Computed values

r²SCAN run on GePdTi(11-20) surface (space group P63mc, #186), 6.3 Å film finished: mean nearest-neighbour (NN) spacing = 2.536 angstrom, z_max − z_min of the slab's atomic positions = 4.901 angstrom, shortest interatomic distance = 2.495 angstrom
GGA-PBEsol run on TmHg (space group Pm-3m), (110) surface, 7.8 Å film finished: mean nearest-neighbour (NN) spacing = 3.138 angstrom, z_max − z_min of the slab's atomic positions = 5.172 angstrom, shortest interatomic distance = 3.106 angstrom
GGA-PBEsol run on Fe2MnNi2Pd, slab model of the (110) surface, about 7 Å thick (on the ordered crystal's own axes), with V for the outermost Mn (remark: doubtful) finished: mean nearest-neighbour (NN) spacing = 2.412 angstrom, vertical distance between the top and bottom atoms = 5.799 angstrom, nearest-neighbour distance from a substitution site to the rest of the slab = 2.444 angstrom
GGA-PBEsol run on Hf5In2(100) surface (space group C2/m, #12), 18.9 Å film finished: mean nearest-neighbour (NN) spacing = 2.979 angstrom, z_max − z_min of the slab's atomic positions = 17.25 angstrom, shortest interatomic distance = 2.890 angstrom